Calculated properties

Calculations on Pt6Pd2Si in Immm (uniaxial [010] strain of -0.5%) with DFT-r2SCAN yield a distance from Si to its farthest first-shell neighbor of 2.737 angstrom and an avg. transverse strain εT of 0.190 %.